formula & symmetry & functional & net magnetic moment μ [μ_B/atom] \\
\hline
LiGaO2 & P4/mmm, No. 123 & GGA-PBE & 0.0 \\